Simulation summary

Within HSE06, Ba2AlF7 (space group P4/nmm) is found to have a computed least direct gap of 7.70 eV.